First-principles data

We ran r²SCAN on Y3Ni2Ag3 (P-62m, No. 189) (biaxial ε∥ = -1%, (0001) plane) and found that its strain energy is 1.465 meV/atom and its mean in-plane normal stress in the tension-positive convention is -1.216 GPa.
We ran PBEsol on In2Ga3As4Sb (I-4m2, No. 119) (under uniaxial strain of +1% in the [100] direction) and found that its strain energy is 0.604 meV/atom and its uniaxial stress σ (positive in tension) is 0.810 GPa.
We ran PET-OMat-S (machine-learned potential) on In7GaP2As6 (Pmm2, No. 25) (biaxial ε∥ = +1%, (001) plane) and found that its strain energy is 1.289 meV/atom and its mean in-plane normal stress in the tension-positive convention is 0.730 GPa.
We ran PET-MAD-S 1.6 (machine-learned potential) on CuGaTeS (Cc) (-1% biaxial strain in the (001) plane) and found that its strain energy is 1.016 meV/atom and its mean in-plane normal stress in the tension-positive convention is -0.733 GPa.